Calculated properties

With transition-state theory on r2SCAN+rVV10, we obtain for the reaction RuCpEt(CO)2 → Ru(C5H5)(CO)2* + Et* (RuCpEt(CO)2 = dicarbonyl(cyclopentadienyl)(ethyl)ruthenium) at a full inhibitor layer of acetylacetone (enol) (bound by Hacac → C5H7O2* + ½ H2; 3.4 per nm²), less one molecule per cell, on bare TiN(100) (1.78 nm² cell, gas at 10 Pa) (remark: not checked against measurements; its electronic state is in doubt; with estimated vibrations) an Arrhenius parameter E_a for the rate constant from the adsorbed state at 250 °C of 0.86 eV, a log10 A (s⁻¹), reaction from the adsorbed state, 250 °C of 13.7, a common logarithm of the forward reaction rate coefficient (per second, from the adsorbed state) at 250 °C of 5.4, a common logarithm of the rate coefficient for the reverse process (per second) at 250 °C of -0.4 and a log10 of the forward rate per site in s⁻¹ at 250 °C, ignoring the reverse reaction of -4.6.
With transition-state theory on r2SCAN+rVV10, we obtain for the reaction O-H* + HfCl4 → O-HfCl3* + HCl at a full inhibitor layer of (dimethylamino)dimethyl(octyl)silane (bound by SiMe2(nOct)(NMe2) + H* → SiC10H23* + C2H7N; 2.8 per nm²), less one molecule per cell, on a-SiO2 with an OH site density of 4.1 sites/nm² (1.45 nm² surface unit cell, gas-phase pressure of 10 Pa) (remark: not checked against measurements; an unconfirmed saddle; one patch of a glass that a learned potential made; the reference layer relaxed to a lower form; the slab has a lower form; with estimated vibrations) an Arrhenius parameter E_a for the rate constant from the adsorbed state at 250 °C of 0.82 eV, a log10 A (s⁻¹), reaction from the adsorbed state, 250 °C of 13.1, a common logarithm of the forward reaction rate coefficient (per second, from the adsorbed state) at 250 °C of 5.2, a common logarithm of the rate coefficient for the reverse process (per second) at 250 °C of 12.5 and a log10 of the reaction probability per impingement at T = 250 °C of -3.1.
Calculations on the reaction HfCpCl3 → Hf(C5H5)Cl2* + Cl* (HfCpCl3 = trichloro(cyclopentadienyl)hafnium) at a full inhibitor layer of aniline (bound by aniline → C6H6N* + ½ H2; 2.7 per nm²) on bare W(110) (1.48 nm² cell, gas at 10 Pa) with transition-state theory on optB88-vdW//r2SCAN+rVV10 (remark: not checked against measurements; from a constrained structure, not a true saddle; the top may be a constrained point on the way into the layer; with estimated vibrations) yield an Arrhenius parameter E_a for the rate constant from the adsorbed state at 250 °C of 0.18 eV, a common logarithm of the forward reaction rate coefficient (per second, from the adsorbed state) at 250 °C of 10.5, a common logarithm of the rate coefficient for the reverse process (per second) at 250 °C of 12.5 and a log10 of the forward rate per site in s⁻¹ at 250 °C, ignoring the reverse reaction of 3.7.
With transition-state theory on optB88-vdW//r2SCAN+rVV10, we obtain for the reaction C5H7O2* + H2O → Hacac + OH* at a full inhibitor layer of acetylacetone (enol) (bound by Hacac + OH* → C5H7O2* + H2O; 3.6 per nm²) on a-Al2O3 with an OH site density of 7.2 sites/nm² (1.11 nm² surface unit cell, gas-phase pressure of 10 Pa) (remark: r2SCAN+rVV10 missed its lab check on layers' densities and losses; one patch of a glass that a learned potential made; the slab has a lower form; the top comes before the co-reactant splits) an Arrhenius parameter E_a for the rate constant from the adsorbed state at 250 °C of 1.32 eV, a common logarithm of the forward reaction rate coefficient (per second, from the adsorbed state) at 250 °C of 0.7, a common logarithm of the rate coefficient for the reverse process (per second) at 250 °C of 12.3 and a log10 of the reaction probability per impingement at T = 250 °C of -8.0.
With transition-state theory on r2SCAN+rVV10, we obtain for the reaction MoCl5 → MoCl4* + Cl* on bare β-Mo2N(001) (1.44 nm² cell, gas at 10 Pa) (remark: this method missed its lab check on sticking probabilities; r2SCAN+rVV10's magnetism here may be an artefact; the slab has a lower form) an Arrhenius parameter E_a for the rate constant from the adsorbed state at 250 °C of 0.30 eV, a log10 A (s⁻¹), reaction from the adsorbed state, 250 °C of 12.9, a common logarithm of the forward reaction rate coefficient (per second, from the adsorbed state) at 250 °C of 10.0 and a log10 of the reaction probability per impingement at T = 250 °C of 0.0.
Calculations on the reaction MoO2(acac)2 → C10H13MoO6* + H* (by C-H scission, on the surface's metal atoms; MoO2(acac)2 = bis(acetylacetonato)dioxomolybdenum) on clean distorted cubic-phase TaN(100) (1.54 nm² surface unit cell, gas-phase pressure of 10 Pa) with transition-state theory on r2SCAN+rVV10 (remark: this method missed its lab check on sticking probabilities; a structure isn't fully relaxed; crowded by its periodic images; its electronic state is in doubt; other bonds change too; the adsorbed molecule has a nearly broken bond; the ideal slab's distortion is peculiar to this cell) yield an Arrhenius parameter E_a for the rate constant from the adsorbed state at 250 °C of 0.43 eV, a log10 A (s⁻¹), reaction from the adsorbed state, 250 °C of 11.9 and a common logarithm of the forward reaction rate coefficient (per second, from the adsorbed state) at 250 °C of 7.8.
Calculations on the reaction [C6H5N]H* + HfCl4 → [C6H5N]HfCl3* + HCl at a full inhibitor layer of aniline (bound by aniline → C6H6N* + ½ H2; 2.4 per nm²) on bare Ta(110) (1.23 nm² cell, gas at 10 Pa) with transition-state theory on r2SCAN+rVV10 (remark: not checked against measurements; with estimated vibrations) yield an Arrhenius parameter E_a for the rate constant from the adsorbed state at 250 °C of 1.27 eV, a log10 A (s⁻¹), reaction from the adsorbed state, 250 °C of 13.1, a common logarithm of the forward reaction rate coefficient (per second, from the adsorbed state) at 250 °C of 0.9 and a log10 of the reaction probability per impingement at T = 250 °C of -8.0.
Calculations on the reaction Mo(CO)2(NO)* + H2 → MoH(CO)2(NO)* + H* (with that H on an atom that held the fragment) on hydroxylated monoclinic ZrO2(-111), with 4.5 bridging OH per nm², carrying the product of O-H* + Mo(MeCp)(CO)2(NO) → O-Mo(CO)2(NO)* + MeCpH (1.33 nm² surface unit cell, gas-phase pressure of 10 Pa) with transition-state theory on ωB97M-V//r2SCAN+rVV10 (remark: not checked against measurements; the reference surface relaxed to a lower form) yield an Arrhenius parameter E_a for the rate constant from the adsorbed state at 250 °C of 0.39 eV, a common logarithm of the forward reaction rate coefficient (per second, from the adsorbed state) at 250 °C of 5.6, a common logarithm of the rate coefficient for the reverse process (per second) at 250 °C of -1.1 and a log10 of the forward rate per site in s⁻¹ at 250 °C, ignoring the reverse reaction of -1.3.
Calculations on the reaction O-H* + Ru(EtCp)2 → O-Ru(EtCp)* + EtCpH (Ru(EtCp)2 = bis(ethylcyclopentadienyl)ruthenium) at a full inhibitor layer of 3-hexyne (bound by hexyne + H* → C6H11*; 2.7 per nm²), less one molecule per cell, on amorphous WO3 with 4.1 OH per nm² (a model of tungsten's native oxide) (1.46 nm² cell, gas at 10 Pa) with transition-state theory on HSE06-D3(BJ)//r2SCAN+rVV10 (remark: not checked against measurements; from a constrained structure, not a true saddle; one patch of a glass that a learned potential made; with estimated vibrations) yield an Arrhenius parameter E_a for the rate constant from the adsorbed state at 250 °C of 2.12 eV, a common logarithm of the forward reaction rate coefficient (per second, from the adsorbed state) at 250 °C of -7.2 and a log10 of the reaction probability per impingement at T = 250 °C of -18.3.
Calculations on the reaction C5H7O2* + H2 → Hacac + H* at a full inhibitor layer of acetylacetone (enol) (bound by Hacac → C5H7O2* + ½ H2; 2.7 per nm²) on bare Co(0001) (1.47 nm² cell, gas at 10 Pa) with transition-state theory on optB88-vdW//r2SCAN+rVV10 (remark: r2SCAN+rVV10 missed its lab check on layers' densities and losses) yield an Arrhenius parameter E_a for the rate constant from the adsorbed state at 250 °C of 1.14 eV, a common logarithm of the forward reaction rate coefficient (per second, from the adsorbed state) at 250 °C of -0.1 and a log10 of the reaction probability per impingement at T = 250 °C of -13.1.
Calculations on the reaction Ru(tmm)(CO)3 → C7H5O3Ru* + H* (by C-H scission, and then H2O leaves to the gas; Ru(tmm)(CO)3 = tricarbonyl(trimethylenemethane)ruthenium) at a full inhibitor layer of ethanol (bound by EtOH + OH* → C2H5O* + H2O; 5.7 per nm²), less one molecule per cell, on wurtzite-structure (B4) CoO(0001) with 5.7 bridging OH per nm², standing in for the native oxide of cobalt (1.40 nm² surface unit cell, gas-phase pressure of 10 Pa) with transition-state theory on HSE06-D3(BJ)//r2SCAN+rVV10 (remark: not checked against measurements; from a constrained structure, not a true saddle; the inhibitors move aside, over an unknown barrier; with estimated vibrations) yield an Arrhenius parameter E_a for the rate constant from the adsorbed state at 250 °C of 2.33 eV, a common logarithm of the forward reaction rate coefficient (per second, from the adsorbed state) at 250 °C of -9.5 and a log10 of the reaction probability per impingement at T = 250 °C of -24.2.
With transition-state theory on rev-vdW-DF2//r2SCAN+rVV10, we obtain for the reaction C6H4N3* + H2O → benzotriazole + OH* at a full inhibitor layer of benzotriazole (bound by benzotriazole + OH* → C6H4N3* + H2O; 4.2 per nm²) on amorphous HfO2 with 6.7 OH per nm² (1.19 nm² cell, gas at 10 Pa) (remark: r2SCAN+rVV10 missed its lab check on layers' densities and losses; one patch of a glass that a learned potential made) an Arrhenius parameter E_a for the rate constant from the adsorbed state at 250 °C of 0.11 eV, a common logarithm of the forward reaction rate coefficient (per second, from the adsorbed state) at 250 °C of 11.3, an Arrhenius activation energy for desorption of the gaseous product at 250 °C of 0.84 eV, a decadic logarithm of the rate constant for release of the gaseous product from the surface in s⁻¹ at 250 °C of 10.6 and a log10 of the reaction probability per impingement at T = 250 °C of -0.3.
With transition-state theory on rev-vdW-DF2//r2SCAN+rVV10, we obtain for the reaction Hf(NMe2)4 → C8H23HfN4* + H* (by C-H scission; Hf(NMe2)4 = tetrakis(dimethylamido)hafnium) at a full inhibitor layer of (dimethylamino)trimethylsilane (bound by SiMe3(NMe2) → SiC3H9* + C2H6N*; 1.3 per nm²) on bare C54-phase TiSi2(001) (1.57 nm² surface unit cell, gas-phase pressure of 10 Pa) (remark: not checked against measurements; the slab has a lower form; with estimated vibrations) an Arrhenius parameter E_a for the rate constant from the adsorbed state at 250 °C of 0.84 eV, a common logarithm of the forward reaction rate coefficient (per second, from the adsorbed state) at 250 °C of -0.1, a common logarithm of the rate coefficient for the reverse process (per second) at 250 °C of 10.0 and a log10 of the reaction probability per impingement at T = 250 °C of -14.2.
Calculations on the reaction Ru(EtCp)2 → C14H17Ru* + H* (by C-H scission; Ru(EtCp)2 = bis(ethylcyclopentadienyl)ruthenium) at a full inhibitor layer of octylphosphonic acid (bound by OctPO3H2 → PC8H18O3* + ½ H2; 5.7 per nm²), less one molecule per cell, on bare Ru(0001) (1.57 nm² cell, gas at 10 Pa) with transition-state theory on r2SCAN+rVV10 (remark: not checked against measurements; from a constrained structure, not a true saddle; the reference layer relaxed to a lower form; with estimated vibrations) yield an Arrhenius parameter E_a for the rate constant from the adsorbed state at 250 °C of 3.04 eV, a log10 A (s⁻¹), reaction from the adsorbed state, 250 °C of 12.8, a common logarithm of the forward reaction rate coefficient (per second, from the adsorbed state) at 250 °C of -16.4 and a log10 of the reaction probability per impingement at T = 250 °C of -29.8.
With transition-state theory on optB88-vdW//r2SCAN+rVV10, we obtain for the reaction Si-H* + MoO2Cl2 → Si-Cl* + MoHO2Cl on Si(100)-(2×1) with H-Si-Si-H surface dimers (one H per dimer atom) (1.18 nm² surface unit cell, gas-phase pressure of 10 Pa) (remark: r2SCAN+rVV10 missed its lab check on sticking probabilities; a lower, reacted state exists) an Arrhenius parameter E_a for the rate constant from the adsorbed state at 250 °C of 0.97 eV, a common logarithm of the forward reaction rate coefficient (per second, from the adsorbed state) at 250 °C of 2.8, a common logarithm of the rate coefficient for the reverse process (per second) at 250 °C of 7.4 and a log10 of the reaction probability per impingement at T = 250 °C of -9.7.
Calculations on the reaction Ge-H* + Ru(tmm)(CO)3 → Ge-Ru(CO)3(tmm·H)* (Ru(tmm)(CO)3 = tricarbonyl(trimethylenemethane)ruthenium) at a full inhibitor layer of (dimethylamino)trimethylsilane (bound by SiMe3(NMe2) + H* → SiC3H9* + C2H7N; 3.3 per nm²) on Si-OH/Ge-H-terminated Si0.5Ge0.5(100), every dimer having OH on its Si and H on its Ge, on alternate sides of the row (1.22 nm² surface unit cell, gas-phase pressure of 10 Pa) with transition-state theory on ωB97M-V//r2SCAN+rVV10 (remark: not checked against measurements; a structure isn't fully relaxed; from a constrained structure, not a true saddle; one random arrangement of the alloy; with estimated vibrations) yield an Arrhenius parameter E_a for the rate constant from the adsorbed state at 250 °C of 4.51 eV, a common logarithm of the forward reaction rate coefficient (per second, from the adsorbed state) at 250 °C of -30.6 and a log10 of the reaction probability per impingement at T = 250 °C of -44.2.
Calculations on the reaction C2H2N3* + H2O → triazole + OH* at a full inhibitor layer of 1,2,4-triazole (bound by triazole + NH2* → C2H2N3* + NH3; 3.4 per nm²) on a-Si3N4 with 4.3 NH2/nm² and 4.3 NH/nm² (1.16 nm² surface unit cell, gas-phase pressure of 10 Pa) with transition-state theory on optB88-vdW//r2SCAN+rVV10 (remark: r2SCAN+rVV10 missed its lab check on layers' densities and losses; a higher saddle may lie on the way; a lower path may exist; its edge-sharing tetrahedra may be unusually reactive; one patch of a glass that a learned potential made; the slab has a lower form) yield an Arrhenius parameter E_a for the rate constant from the adsorbed state at 250 °C of 2.21 eV, a common logarithm of the forward reaction rate coefficient (per second, from the adsorbed state) at 250 °C of -9.3, a common logarithm of the rate coefficient for the reverse process (per second) at 250 °C of -15.3 and a log10 of the reaction probability per impingement at T = 250 °C of -19.6.
Calculations on the reaction MoF6 → MoF5* + F* on (110)-oriented Mo with a (2×1) superstructure of O in threefold hollows (one O per two surface Mo atoms) (1.12 nm² surface unit cell, gas-phase pressure of 10 Pa) with transition-state theory on optB88-vdW//r2SCAN+rVV10 (remark: r2SCAN+rVV10 missed its lab check on sticking probabilities; from a constrained structure, not a true saddle; includes a rearrangement of the surface; its electronic state is in doubt; with estimated vibrations) yield an Arrhenius parameter E_a for the rate constant from the adsorbed state at 250 °C of 0.58 eV, a common logarithm of the forward reaction rate coefficient (per second, from the adsorbed state) at 250 °C of 7.8 and a log10 of the forward rate per site in s⁻¹ at 250 °C, ignoring the reverse reaction of 4.2.
With transition-state theory on rev-vdW-DF2//r2SCAN+rVV10, we obtain for the reaction HfCp(NMe2)3 → C11H22HfN3* + H* (by C-H scission; HfCp(NMe2)3 = (cyclopentadienyl)tris(dimethylamido)hafnium) on bare Ir(111) surface (1.02 nm² surface unit cell, gas-phase pressure of 10 Pa) (remark: this method missed its lab check on sticking probabilities; crowded by its periodic images; the adsorbed molecule has a nearly broken bond) an Arrhenius parameter E_a for the rate constant from the adsorbed state at 250 °C of 0.87 eV and a common logarithm of the forward reaction rate coefficient (per second, from the adsorbed state) at 250 °C of 5.0.
Calculations on the reaction MoCl5 → MoCl4* + Cl* at a full inhibitor layer of aniline (bound by aniline → C6H6N* + ½ H2; 3.7 per nm²), less one molecule per cell, on bare Cu(110) surface (1.08 nm² surface unit cell, gas-phase pressure of 10 Pa) with transition-state theory on optB88-vdW//r2SCAN+rVV10 (remark: not checked against measurements; other bonds change too; the inhibitors move aside, over an unknown barrier; with estimated vibrations) yield an Arrhenius parameter E_a for the rate constant from the adsorbed state at 400 °C of 0.36 eV, a common logarithm of the forward reaction rate coefficient (per second, from the adsorbed state) at 400 °C of 10.5, a common logarithm of the rate coefficient for the reverse process (per second) at 400 °C of 11.5 and a log10 of the forward rate per site in s⁻¹ at 400 °C, ignoring the reverse reaction of 4.1.
With transition-state theory on r2SCAN+rVV10, we obtain for the reaction Ru(EtCp)2 → C14H17Ru* + H* (by C-H scission; Ru(EtCp)2 = bis(ethylcyclopentadienyl)ruthenium) at a full inhibitor layer of butanethiol (bound by BuSH + OH* → C4H9S* + H2O; 3.8 per nm²), less one molecule per cell, on disordered RuO2 layer on Ru(0001), with 3.8 OH per nm² (a model of ruthenium's native oxide) (1.57 nm² cell, gas at 10 Pa) (remark: not checked against measurements; an unconfirmed saddle; its electronic state is in doubt; one patch of a glass that a learned potential made; the reference layer relaxed to a lower form; with estimated vibrations) an Arrhenius parameter E_a for the rate constant from the adsorbed state at 250 °C of 2.10 eV, a log10 A (s⁻¹), reaction from the adsorbed state, 250 °C of 13.5, a common logarithm of the forward reaction rate coefficient (per second, from the adsorbed state) at 250 °C of -6.7, a common logarithm of the rate coefficient for the reverse process (per second) at 250 °C of 11.7 and a log10 of the forward rate per site in s⁻¹ at 250 °C, ignoring the reverse reaction of -13.1.
With transition-state theory on optB88-vdW//r2SCAN+rVV10, we obtain for the reaction Ru(acac)2* + H2 → RuH(acac)* + Hacac on amorphous Ta2O5 with 4.7 OH per nm², carrying the product of O-H* + Ru(acac)3 → O-Ru(acac)2* + Hacac (1.27 nm² surface unit cell, gas-phase pressure of 10 Pa) (remark: not checked against measurements; a higher saddle may lie on the way; an unconfirmed saddle; from a constrained structure, not a true saddle; one patch of a glass that a learned potential made; the slab has a lower form) an Arrhenius parameter E_a for the rate constant from the adsorbed state at 250 °C of 1.40 eV, a common logarithm of the forward reaction rate coefficient (per second, from the adsorbed state) at 250 °C of -0.8 and a common logarithm of the rate coefficient for the reverse process (per second) at 250 °C of 12.3.
With transition-state theory on r2SCAN+rVV10, we obtain for the reaction Ru(EtCp)2 → C14H17Ru* + H* (by C-H scission; Ru(EtCp)2 = bis(ethylcyclopentadienyl)ruthenium) at a full inhibitor layer of aniline (bound by aniline + OH* → C6H6N* + H2O; 2.7 per nm²) on amorphous MoO3 with 4.1 OH per nm² (a model of molybdenum's native oxide) (1.46 nm² cell, gas at 10 Pa) (remark: not checked against measurements; from a constrained structure, not a true saddle; one patch of a glass that a learned potential made; with estimated vibrations) an Arrhenius parameter E_a for the rate constant from the adsorbed state at 250 °C of 1.23 eV, a log10 A (s⁻¹), reaction from the adsorbed state, 250 °C of 13.6, a common logarithm of the forward reaction rate coefficient (per second, from the adsorbed state) at 250 °C of 1.7, a common logarithm of the rate coefficient for the reverse process (per second) at 250 °C of 3.2 and a log10 of the forward rate per site in s⁻¹ at 250 °C, ignoring the reverse reaction of -4.5.